Calculated properties

When the 11 O atoms (those within 4 Å of the defect) at interstitial H (charge -1; as H on metal; nearest metals Ga at 1.6 Å, In at 2.3 Å, Zn at 2.7 Å, Ga at 3.0 Å and Ga at 3.0 Å) in low-density a-InGaZnO<sub>4</sub> model with ρ = 4.75 g·cm⁻³ is calculated with r2SCAN (remark: not checked against measurements; a learned potential made the glass; usually not the lowest form at this charge; includes a lasting rearrangement of the glass; without the cell's charged background, about 0.2 eV higher per unit of positive charge), the mean O 1s ΔBE (initial state, same atoms, defective minus defect-free) is -0.24 eV.